Calculated properties

tetragonal SnZnMn in P4/nmm, tetragonal, on the lattice of MnZnGe | DFT-r2SCAN | electronic DOS in a window of about ±0.2 eV centered on the Fermi energy: 0.541 states/eV per atom | spin polarization near the Fermi level: -24.88 % | max. atomic spin moment ms: 3.283 μB
tetragonal CuCsI2 in P4/nmm, tetragonal | r2SCAN+D4 | electron band mass: 0.42 m₀